crystal, symmetry, system, functional, remark, result
NiPtAu2Ag4, "Pm, no. 6", -3% biaxial strain in the (001) plane, EAM (force field), -, volume per atom 15.4 Å^3/atom
Ca2AuGe2, "C2/m, no. 12", -, BEEF-vdW, doubtful: it includes the strain energy of another functional's geometry, E_form -0.64 eV atom⁻¹